| Crystal | System | Theory | Remark | Result |
|---|---|---|---|---|
| SiO2 on Si(001) (model 4) | mean line of the regular Si atoms inside the Si in a stack | HSE06 ΔSCF | one small model of the interface | EB(Si 2p) relative to E_VBM(Si), calibrated to one measured peak 99.18 eV |
| nitrided SiO2 on Si0.75Ge0.25(110) strained to Si | mean line of the regular Si atoms inside the Si0.75Ge0.25 in a stack | r2SCAN ΔSCF on HSE06 geometries | one small model of the interface | Si 2p core-level binding energy with respect to the valence band maximum of Si0.75Ge0.25, calibrated against one experimental line 99.50 eV |
| HfO2 on SiO2/Si(001) | mean line of the regular Si atoms inside the Si in a stack | HSE06 ΔSCF | one small model of the interface | EB(Si 2p) relative to E_VBM(Si), calibrated to one measured peak 99.13 eV |
| monoclinic HfO2(010) between TiN(001) electrodes with 7.5 more O per nm² | added Si atom (bonded to 5 O at 1.71 to 1.78 Å; 3.4 Å into the monoclinic HfO2(010) from the electrode's outer plane) at Si on Hf's site (3.4 Å into the monoclinic HfO2(010) from the electrode's outer plane) in a stack | PBEsol ΔSCF on r2SCAN geometries | atoms' shifts narrowly missed their lab check; one small model of the interface; the oxide's binding energies are probably too high | Si 2p binding energy relative to the Fermi level, calibrated to one measured line 102.65 eV |
| HfO2/SiO2 (both amorphous) between (001)-oriented TiN electrodes with O added at an areal density of 1.7 nm⁻² | Si atom (bonded to 4 O at 1.59 to 1.65 Å; 4.1 Å into the amorphous SiO2 from the electrode's outer plane) in a stack | PBEsol ΔSCF on r2SCAN geometries | atoms' shifts narrowly missed their lab check; one small model of the interface; the oxide's binding energies are probably too high | Si 2p binding energy relative to the Fermi level, calibrated to one measured line 103.65 eV |
| SiO2 on the polar faces of GaN | mean line of the regular Si atoms inside the amorphous SiO2 in a stack | r2SCAN ΔSCF on HSE06 geometries | one small model of the interface | Si 2p core-level binding energy with respect to the valence band maximum of GaN, calibrated against one experimental line 101.21 eV |
| model 3 of a 4H-SiC slab with SiO2-covered polar surfaces | mean line of the regular Si atoms inside the 4H-SiC in a stack | r2SCAN ΔSCF on HSE06 geometries | one small model of the interface | Si 2p BE (vs. 4H-SiC VBM, calibrated to one measured line) 99.60 eV |
| ZrO2 on SiO2/Si(001) | mean line of the regular Si atoms inside the Si in a stack | r2SCAN ΔSCF on HSE06 geometries | one small model of the interface | EB(Si 2p) relative to E_VBM(Si), calibrated to one measured peak 99.28 eV |